| Compound | Symmetry | Case | Method | Remark | ΔH$_{f}$ (E$_{F}$ = E$_{VBM}$ + E$_{g}$/2) [eV] |
|---|---|---|---|---|---|
| Rb2Bi2(SeO3)3F2 | Cm | Cl on O's site, site 4b at 0.31 0.22 0.04, in the growth that favours it most | r2SCAN with HSE06 band edges | further charges may be stable | 1.62 |